Calculated properties

Ge2 Nb1 Ta1 V1 (space group #26) by PET-OMAD-S (machine-learned potential) -> G_VRH 83.63 GPa, Young's modulus (Voigt–Reuss–Hill average) 216.7 GPa, largest normal-mode wavenumber at the simulation cell's Brillouin-zone center 299.6 cm⁻¹, E_mix (ref. TaNb2Ge2 and TaV2Ge2, both P4/mbm) 14.04 meV atom⁻¹, Poisson's ratio from the Hill-averaged bulk and shear moduli 0.296, longitudinal sound speed in the polycrystalline material 5.344 km/s